- CoPd5Pb2Bi2Se4 (C2), u: 7.3, j: 0.94, double counting: fixed, bands: pbesol, kelvin: 600: PBEsol+DMFT at 600 K with U = 7.3 eV, J = 0.94 eV and a fixed double counting, paramagnetic paramagnet's gap by DMFT 0.0 eV, mass enhancement by DMFT 1.90, electronic heat capacity coefficient γ by DMFT, per formula unit 20.3 mJ/(mol K²), paramagnet's largest lasting local moment along one axis by DMFT 0.92 μB, largest instantaneous local moment along one axis by DMFT 1.57 μB
- V3SnC (Pm-3m), double counting: fixed, bands: pbesol, kelvin: 600: PBEsol+DMFT at 600 K with a fixed double counting, paramagnetic paramagnet's gap by DMFT 0.0 eV, mass enhancement by DMFT 1.59, electronic heat capacity coefficient γ by DMFT, per formula unit 33.0 mJ/(mol K²), paramagnet's largest lasting local moment along one axis by DMFT 0.62 μB, largest instantaneous local moment along one axis by DMFT 1.96 μB
- Cr3GeC (Cmcm), j: 0.55, double counting: fixed, bands: pbesol, kelvin: 600: PBEsol+DMFT at 600 K with J = 0.55 eV and a fixed double counting, paramagnetic paramagnet's gap by DMFT 0.0 eV, mass enhancement by DMFT 1.59, electronic heat capacity coefficient γ by DMFT, per formula unit 24.8 mJ/(mol K²), paramagnet's largest lasting local moment along one axis by DMFT 0.72 μB, largest instantaneous local moment along one axis by DMFT 2.04 μB
- V3Mn3C (Fd-3m), double counting: fixed, bands: r2scan, kelvin: 600: r2SCAN+DMFT at 600 K with a fixed double counting, paramagnetic paramagnet's gap by DMFT 0.0 eV, mass enhancement by DMFT 1.38, electronic heat capacity coefficient γ by DMFT, per formula unit 36.7 mJ/(mol K²), paramagnet's largest lasting local moment along one axis by DMFT 0.45 μB, largest instantaneous local moment along one axis by DMFT 2.00 μB
- Ti4Mn6AlGe (R-3m): PBEsol+DMFT at 600 K with a fixed double counting, paramagnetic paramagnet's gap by DMFT 0.0 eV, mass enhancement by DMFT 2.20, electronic heat capacity coefficient γ by DMFT, per formula unit 74.3 mJ/(mol K²), largest instantaneous local moment along one axis by DMFT 2.36 μB, paramagnet's largest lasting local moment along one axis by DMFT 1.10 μB
- Mn2Be (I4/mcm): PBEsol+DMFT at 600 K with a fixed double counting, paramagnetic paramagnet's gap by DMFT 0.0 eV, largest instantaneous local moment along one axis by DMFT 3.06 μB, lasting local moment by DMFT 2.57 μB
- Ti3Mo (Fm-3m), double counting: fixed, bands: r2scan, kelvin: 600: r2SCAN+DMFT at 600 K with a fixed double counting, paramagnetic paramagnet's gap by DMFT 0.0 eV, mass enhancement by DMFT 1.19, paramagnet's largest lasting local moment along one axis by DMFT 0.34 μB, largest instantaneous local moment along one axis by DMFT 1.74 μB
- NiAuS2 (R-3m), double counting: fixed, bands: pbesol, kelvin: 600: PBEsol+DMFT at 600 K with a fixed double counting, paramagnetic paramagnet's gap by DMFT 0.0 eV, mass enhancement by DMFT 1.46, electronic heat capacity coefficient γ by DMFT, per formula unit 10.0 mJ/(mol K²), paramagnet's largest lasting local moment along one axis by DMFT 0.35 μB, largest instantaneous local moment along one axis by DMFT 1.16 μB
- Mn2Ni3Ga (C2/m), double counting: fixed, bands: r2scan, kelvin: 600: r2SCAN+DMFT at 600 K with a fixed double counting, paramagnetic paramagnet's gap by DMFT 0.0 eV, paramagnet's largest lasting local moment along one axis by DMFT 3.50 μB, largest instantaneous local moment along one axis by DMFT 3.67 μB
- V6Fe12Ga5Ge (Cmmm): PBEsol+DMFT at 600 K with a fixed double counting, paramagnetic paramagnet's gap by DMFT 0.0 eV, mass enhancement by DMFT 1.62, electronic heat capacity coefficient γ by DMFT, per formula unit 62.0 mJ/(mol K²), largest instantaneous local moment along one axis by DMFT 1.81 μB, paramagnet's largest lasting local moment along one axis by DMFT 0.28 μB
- Fe3Ni2N (C2/m), double counting: fixed, bands: pbesol, kelvin: 600: PBEsol+DMFT at 600 K with a fixed double counting, paramagnetic paramagnet's gap by DMFT 0.0 eV, paramagnet's largest lasting local moment along one axis by DMFT 2.16 μB, largest instantaneous local moment along one axis by DMFT 2.57 μB
- FeRh2Al3 (P4/mmm), double counting: fixed, bands: r2scan, kelvin: 600: r2SCAN+DMFT at 600 K with a fixed double counting, paramagnetic paramagnet's gap by DMFT 0.0 eV, paramagnet's largest lasting local moment along one axis by DMFT 0.52 μB, largest instantaneous local moment along one axis by DMFT 1.68 μB
- Fe3PdSb4 (P63/mmc), double counting: fixed, kelvin: 600: PBEsol+DMFT at 600 K with a fixed double counting, paramagnetic paramagnet's gap by DMFT 0.0 eV, mass enhancement by DMFT 3.38, electronic heat capacity coefficient γ by DMFT, per formula unit 133.6 mJ/(mol K²), paramagnet's largest lasting local moment along one axis by DMFT 1.44 μB, largest instantaneous local moment along one axis by DMFT 2.17 μB
- Mo3Fe (Pm-3n), j: 0.53, double counting: fixed, bands: r2scan, kelvin: 600: r2SCAN+DMFT at 600 K with J = 0.53 eV and a fixed double counting, paramagnetic paramagnet's gap by DMFT 0.0 eV, mass enhancement by DMFT 1.40, electronic heat capacity coefficient γ by DMFT, per formula unit 19.9 mJ/(mol K²), paramagnet's largest lasting local moment along one axis by DMFT 0.62 μB, largest instantaneous local moment along one axis by DMFT 1.82 μB
- ZrFe3Co8Al4 (I4/mmm), double counting: fixed, kelvin: 600: r2SCAN+DMFT at 600 K with a fixed double counting, paramagnetic paramagnet's gap by DMFT 0.0 eV, paramagnet's largest lasting local moment along one axis by DMFT 2.53 μB, largest instantaneous local moment along one axis by DMFT 2.75 μB
- FeRu6Sn14 (Im-3m), double counting: fixed, bands: r2scan, kelvin: 600: r2SCAN+DMFT at 600 K with a fixed double counting, paramagnetic paramagnet's gap by DMFT 0.0 eV, mass enhancement by DMFT 1.40, electronic heat capacity coefficient γ by DMFT, per formula unit 28.0 mJ/(mol K²), paramagnet's largest lasting local moment along one axis by DMFT 0.88 μB, largest instantaneous local moment along one axis by DMFT 1.77 μB